First-principles data

Formula & System & Theory & Remark & Atoms-in-molecules (AIM) Bader charge of Ti [e] & net Bader charge of all ligands [e] & Δz(Ti), outward positive [Å] & Minimum bond length of the Ti atom to the surface [Å] & no. of Ti-surface bonds left \\
\hline
clean anatase TiO$_2$(101) & top Ti atom (originally bonded to 5 O) carrying 2 tfac (the surface has 2 H on its O atoms; tfac = trifluoroacetylacetonate), 1.55 nm² supercell & r²SCAN+rVV10 & a state may be metastable & 2.35 & -1.29 & 1.58 & 1.77 & 3 \\